When NiVTeS3 [P-1] is calculated with r²SCAN+rVV10, the volume is 18.5 Å³/atom.
When NbLaF7 [P-1] is calculated with r²SCAN+rVV10, the volume is 13.0 Å³/atom.
When V4Ti3Zn9N16 [P-4] is calculated with r²SCAN, the density is 5.19 g/cm³, the energy above competing phases is 50 meV/atom, the cohesive energy is 4.61 eV/atom and the states at Fermi level is 0.25 per eV per atom.
When CdSiAsP [I212121] (light: 638, lifetime: 1, gap: HSE06, bands: semilocal) is calculated with HSE06, with r²SCAN's spin-orbit correction, the calculated band gap in the cell is 1.84 eV.
When TaWS4 [Pmma] (no spin) is calculated with r²SCAN+rVV10, the calculated band gap is 0.00 eV.
We ran r²SCAN on BC6N [R3m] and found that its density is 3.51 g/cm³, its energy above competing phases is 214 meV/atom and its cohesive energy is 7.21 eV/atom.
When MnCrNbO6 [P42nm] is calculated with r²SCAN+U, the volume is 10.3 Å³/atom.
We ran r²SCAN on Nb3InO6 [P21/c] and found that its net magnetic moment is 0.00 μB/atom.
When VNbC2 [R-3m] (double counting: fixed, bands: pbesol, kelvin: 600) is calculated with PBEsol+DMFT at 600 K with a fixed double counting, paramagnetic, the paramagnet's gap by DMFT is 0.0 eV, the mass enhancement by DMFT is 1.20, the electronic heat capacity coefficient γ by DMFT, per formula unit is 4.8 mJ/(mol K²), the paramagnet's largest lasting local moment along one axis by DMFT is 0.20 μB and the largest instantaneous local moment along one axis by DMFT is 1.76 μB.
When the (110) surface of CsHgBi [Cmcm] is calculated with r²SCAN, the surface energy is 0.14 J/m2.
We ran r²SCAN on Ni7Co [P-6m2] and found that its shear modulus is 80 GPa and its Young's modulus is 214 GPa.
We ran r²SCAN on RhSc2 [I4/mcm] and found that its volume is 20.0 Å³/atom.
We ran r²SCAN+rVV10 on Sn4KS8 [C2/m] and found that its net magnetic moment is 0.00 μB/atom.
When Cu3YSb3 [P4/nmm] is calculated with r²SCAN+rVV10, the formation energy is -0.27 eV/atom.
We ran r²SCAN+U on Ti3MgO4 [Pm-3m] and found that its gain of the lowest order found, collinear or not, over the try's own is 1.6 meV per magnetic atom, its gain of a non-collinear order with the crystal held is 1.4 meV per magnetic atom, its angle between the nearest spins that lie on no one line is 90 °, its gain of a non-collinear order over the lowest collinear one is 1.6 meV per magnetic atom, its gain of a non-coplanar order over the lowest flat or collinear one is 0.4 meV per magnetic atom and its lead of the lowest order, collinear or not, over parallel spins is 180 meV per magnetic atom.
When a (10-14)-oriented Pb2PoS surface [R-3m] is calculated with r²SCAN+rVV10, the surface energy is 0.34 J/m2.